DFT results

compound & symmetry & theory & result \\
\hline
Ti6NbIr5 & Cmmm & r²SCAN & volume 15.1 Å³/atom \\
Y6P5 & C2/m & r²SCAN & unscreened plasma energy of free electrons 2.55 eV; least unscreened plasma energy over polarisations 2.46 eV; lowest plasmon 16.02 eV; sunlight absorbed by an opaque piece 65 %; daylight through a 10 nm film 40 %; width of hyperbolic range 0.00 eV \\
Bi2SnPd6 & I4mm, No. 107 & r²SCAN & elastic constant (C11) 139 GPa; elastic constant (C12) 97.1 GPa; elastic constant (C13) 84.2 GPa; elastic constant (C33) 123 GPa; elastic constant (C44) 28.9 GPa; elastic constant (C66) 54.2 GPa \\
Ga4AgPd3Ba2 & P-4m2, No. 115 & r²SCAN & interband ε2 (0.5 eV) 92; interband ε2 (0.75 eV) 51; interband ε2 (1 eV) 34; interband ε2 (1.25 eV) 28; interband ε2 (1.5 eV) 25; interband ε2 (2 eV) 15 \\
NiPd & Cmcm & r²SCAN & unscreened plasma energy of free electrons 5.47 eV; least unscreened plasma energy over polarisations 5.01 eV; lowest plasmon 23.78 eV; plasmonic quality −ε1/ε2 at 633 nm 0.55; sunlight absorbed by an opaque piece 29 %; daylight through a 10 nm film 20 % \\
La4N2SeS2 & C2/m & HSE & calculated least direct gap 1.67 eV; calculated band gap with spin-orbit coupling 1.66 eV \\
TaV3W4 & Pmmm & r²SCAN & volume 15.1 Å³/atom \\
CdRa2PoO6 & Fm-3m, No. 225 & r²SCAN & mean electron effective mass 0.15 m_e \\